First-principles data

PBEsol gives zincblende cadmium(II) telluride in F$\bar{4}$3m (-1% biaxial strain parallel to (111)) an energy relative to the unstrained cell of 1.730 meV/atom and a mean in-plane stress, positive in tension of -0.741 GPa.
PBEsol gives SrCdO₂ in Pnma, No. 62 a lowest optical phonon at the zone centre (negative if imaginary) of 60.10 cm⁻¹.
PBEsol gives Sn$_2$Rh$_3$IrTi$_2$ in C222 a formation energy of -0.73 eV/atom.
HSE06 predicts that PbAgBaNaSe$_4$ in I$\bar{4}$ has a calculated smallest direct gap of 1.326 eV and a hole mass (harmonic mean over directions) of 1.235 m_e.